Simulation summary

## monoclinic ordered Ga$_{0.6}$Al$_{0.4}$P$_{0.4}$As$_{0.6}$ [Cm], point defect Si$_{\mathrm{Al}}$ (site 2 of 2), site fraction 1/6
PBEsol+D3 results
remark: doubtful: it includes the strain energy of another functional's geometry
ΔE$_{sub}$: 1.6 eV

## Ta2PdS6 [C2/m], Br substituting for S (site 2 of 3), 1 in 18
optB88-vdW results
remark: doubtful: it includes the strain energy of another functional's geometry
ΔE$_{sub}$: 0.4 eV